Simulation summary

With GLLB-SC, we obtain for SiSeO in P31, No. 144 a CBM effective mass of 0.48 m₀.
Calculations on strontium gallate in Pnma, No. 62 (on the lattice of CaGa2O4) with r2SCAN meta-GGA yield a theoretical band gap of 4.14 eV. As measured, unstrained SrGa2O4 (phase not stated) has an optical gap of 4.7 eV (optical absorption).